DFT results

(In, Ta) co-doped rutile TiO<sub>2</sub> with 4 In and 4 Ta on Ti sites in 8 formula units, most stable of the configurations tested, unstressed P-421m structure by r2SCAN+rVV10 (remark: not checked against measurements) → average In bond length 2.155 angstrom, minimum bond length around In 2.091 angstrom, effective coordination number (ECN) of indium 5.9, maximum displacement d<sub>max</sub> of In from its ideal site 0.03 angstrom, average Ta bond length 1.987 angstrom, minimum bond length around Ta 1.944 angstrom
180° domain wall on the (21-30) plane in wurtzite InN, kinked IDB*, kink spacing 2½ cells, migrating by kink motion, -2% biaxial strain perpendicular to the polar axis by r2SCAN+rVV10 (remark: one structure has almost no gap) → mean bond length d<sub>av</sub> of In away from the domain wall 2.140 angstrom, mean bond distance around In atoms at the domain wall 2.134 angstrom, average In bond length in the activated state for wall propagation 2.130 angstrom